DFT results

1. Zr5Si2As [Fmmm, No. 69], neutral N at an interstitial site (N_{i}), 32-atom supercell: r2SCAN maximum host-atom displacement 0.063 Å
2. Cs2KCdF6 [C2/m], neutral Cd interstitial, 30-atom cell: PBEsol maximum host-atom displacement 0.615 Å
3. Fe13Si3 [Pm-3m], neutral C interstitial, 32-atom cell: PBEsol maximum host-atom displacement 0.357 Å
4. SrNbO3 [I4/mcm, No. 140], neutral O self-interstitial (O_{i}), 30-atom supercell: r2SCAN maximum host-atom displacement 1.092 Å
5. K2SrSnCl6 [R3, No. 146], neutral Li at an interstitial site (Li_{i}), 30-atom supercell: r2SCAN maximum host-atom displacement 1.373 Å
6. Ta5Nb2MoC8 [C2/m], neutral B interstitial, 32-atom cell: r2SCAN maximum host-atom displacement 0.466 Å
7. Sr2AuBi [P4/mmm, No. 123], neutral Au self-interstitial (Au_{i}), 32-atom supercell: r2SCAN maximum host-atom displacement 1.447 Å
8. Al2Se3 [P3m1], neutral H interstitial, 45-atom cell: r2SCAN+D3(BJ) maximum host-atom displacement 0.207 Å
9. NaBa3SbO6 [R-3c, No. 167], neutral missing O atom (v_{O}), 44-atom supercell: r2SCAN maximum host-atom displacement 0.168 Å
10. Cd2HgZn3S6 [P3m1, No. 156], neutral Li at an interstitial site (Li_{i}), 36-atom supercell: r2SCAN maximum host-atom displacement 0.443 Å
11. Hf2Zr3Sb3 [P6_3/mcm, No. 193], neutral Sb self-interstitial (Sb_{i}), 32-atom supercell: r2SCAN maximum host-atom displacement 0.183 Å
12. Hf5C4N [C2/m, No. 12], neutral O at an interstitial site (O_{i}), 30-atom supercell: r2SCAN maximum host-atom displacement 0.208 Å
13. Ti3Hf2C2N3 [R-3m, No. 166], neutral H at an interstitial site (H_{i}), 40-atom supercell: r2SCAN maximum host-atom displacement 0.157 Å
14. Nb4InSiC2 [P-6m2, No. 187], neutral Nb self-interstitial (Nb_{i}), 32-atom supercell: r2SCAN maximum host-atom displacement 1.922 Å
15. Hf5Ga2Sb [Fmmm], neutral Hf interstitial, 32-atom cell: r2SCAN maximum host-atom displacement 1.400 Å
16. Ga3Al2N2P3 [Cm, No. 8], neutral missing Ga atom (v_{Ga}) (site 2 of 3), 30-atom supercell: r2SCAN maximum host-atom displacement 0.387 Å